Computed values

- amorphous InZnO_x (In/Zn = 1/2), O atom (bonded to 1 In and 3 Zn; 3.66 Å from the defect) at an O vacancy holding one H (charge -1; as H on metal; the missing O was bonded to 3 Zn; nearest metals Zn at 1.7 Å, Zn at 1.7 Å, Zn at 2.8 Å, Zn at 3.1 Å and In at 3.1 Å): LAK on r²SCAN geometries (remark: such values missed their lab check; a learned potential made the glass; it may ionize in a larger cell; metals trap two of the electrons, and in HSE06 such forms are almost never as stable as charge +1; includes a lasting rearrangement of the glass) quadrupole coupling C_Q of ¹⁷O 2.49 MHz
- a-InGaZnO (In:Ga:Zn = 1:3:6), O atom (neighbours Zn at 1.91 Å (which has 4 O), Zn at 1.94 Å (4 O), In at 2.14 Å (5 O), In at 2.37 Å (4 O); 3.3 Å from the defect) at an O vacancy holding one H (charge -1; as H on metal; the missing O was bonded to 3 In and 1 Zn; nearest metals In at 2.1 Å, Zn at 2.3 Å, In at 2.4 Å, In at 2.4 Å and In at 3.1 Å): HSE06 on r²SCAN geometries (remark: such values missed their lab check; a learned potential made the glass; it may ionize in a larger cell; metals trap two of the electrons, and in HSE06 such forms are almost never as stable as charge +1) quadrupole coupling C_Q of ¹⁷O 1.58 MHz, field-gradient asymmetry η 0.86